DFT results

Within transition-state theory on r²SCAN+rVV10 (no better than guessing on published processes), the initial uptake of Si2Cl6 with no inhibitor on Si(100)-(2×1), with one H on each dimer atom versus methylated amorphous SiO2 (a model of SiOCH), with 2.8 Si-CH3 and 1.4 OH per nm² (under 10 Pa of precursor) (remark: this method missed its lab check on sticking probabilities; first steps on ideal surfaces, not a film's selectivity; one patch of a glass that a learned potential made; the limits are for a further step that takes 1 s or no time; the slab may have a lower form; this approach missed its lab check on selectivity) is found to have a lower bound on log10 of the ratio of the uptake rate on H-terminated Si to that on SiOCH at 250 °C of -9.5, a lower bound on log10 of the ratio of the uptake rate on H-terminated Si to that on SiOCH at 400 °C of -7.1, a lower bound on log10 of the ratio of the uptake rate on H-terminated Si to that on SiOCH at 550 °C of -5.6, an upper bound on log10 of the ratio of the uptake rate on H-terminated Si to that on SiOCH at 250 °C of -6.4, an upper bound on log10 of the ratio of the uptake rate on H-terminated Si to that on SiOCH at 400 °C of -4.7 and an upper bound on log10 of the ratio of the uptake rate on H-terminated Si to that on SiOCH at 550 °C of -3.6.